| formula | case | method | remark | energy of reactive adsorption from the gas phase, negative for exothermic adsorption [eV] |
|---|---|---|---|---|
| SiH2(NEt2)2 adsorbed on amorphous InGaZnO4 with 6.9 OH per nm² | coverage 0.43 per nm², reacted: SiC8H23N2 (with H from the surface, on Ga and O) | r2SCAN+rVV10 | not checked against measurements; one small patch, and a learned potential made the glass; the surface is metastable, as it has a lower form; other products may be lower | -2.18 |
| bare m-HfO2(001) with adsorbed CF2 | coverage 0.95 per nm², reacted: split into CF (on Hf and O) and F (on Hf), 1 C-F bond opened | rev-vdW-DF2//r2SCAN+rVV10 | not checked against measurements; the surface is metastable, as it has a lower form | -4.05 |
| BCl2 on α-cristobalite SiO2(101) with 4.9 single silanols per nm² | coverage 0.61 per nm², reacted: split into BOHCl (with OH from the surface, unbound) and Cl (on Si), 1 B-Cl bond opened | rev-vdW-DF2//r2SCAN+rVV10 | the same calculation in r2SCAN+rVV10 missed its lab check; other products may be lower | -0.83 |
| HCl on the pristine SrO-terminated (001) surface of tetragonal SrTiO3 | coverage 0.83 per nm², reacted: split into Cl (on Sr) and H (on O), 1 Cl-H bond opened | rev-vdW-DF2//r2SCAN+rVV10 | not checked against measurements; the real surface's reconstruction is left out; other products may be lower | -2.48 |
| HBr on β-Si3N4(0001) with surface coverages of 6.0 NH2/nm² and 6.0 NH/nm² | coverage 0.67 per nm², reacted: split into Br (unbound) and H (on N), 1 Br-H bond opened | HSE06-D3//r2SCAN+rVV10 | not checked against measurements; other products may be lower | -1.31 |
| butanal adsorbed on Si(100)-(2×1), with one Cl on each dimer atom | coverage 0.85 per nm², reacted: its O on 1 Si, 1 of its C on 1 Si, inserted into a surface bond, and in the surface 1 Si-Si bond opened | r2SCAN+rVV10 | not checked against measurements; other products may be lower | -1.19 |
| XeF2 adsorbed on a bare anatase TiO2(101) slab | coverage 0.86 per nm², reacted: split into Xe (unbound) and 2 × F (on Ti), 2 Xe-F bonds opened | RPBE-D3//r2SCAN+rVV10 | not checked against measurements; other products may be lower | -1.62 |
| NH2 adsorbed on Si0.5Ge0.5(100) with OH on the Si and H on the Ge of each dimer, on alternate sides of the row | coverage 0.82 per nm², reacted: NH3 (with H from the surface, unbound) | RPBE-D3//r2SCAN+rVV10 | not checked against measurements; one random arrangement of the alloy; other products may be lower | -2.40 |
| SiHMe3 adsorbed on Ru(0001), with a quarter layer of O in hcp hollows (2×2) | coverage 0.99 per nm², reacted: split into SiC3H9 (on O) and H (on Ru), 1 Si-H bond opened | rev-vdW-DF2 | not checked against measurements; other products may be lower | -1.80 |
| CF2 on a GaN(0001) slab with NH2 on three out of four top Ga atoms and NH3 on the others | coverage 0.95 per nm², reacted: CHF2 (with H from the surface, on N) | rev-vdW-DF2//r2SCAN+rVV10 | not checked against measurements; the slab has an unscreened polarization field; other products may be lower | -2.56 |
| MeSO3H adsorbed on Mo(110), with half a layer of O in threefold hollows (2×1) | coverage 0.89 per nm², reacted: split into CH3SO3 (on Mo) and H (on O), 1 O-H bond opened | r2SCAN+rVV10 | not checked against measurements; other products may be lower | -2.02 |
| SiH4 on clean amorphous Al2O3 | coverage 0.90 per nm², reacted: split into SiH3 (on O) and H (on Al), 1 Si-H bond opened | RPBE-D3//r2SCAN+rVV10 | not checked against measurements; one small patch, and a learned potential made the glass; other products may be lower | -1.22 |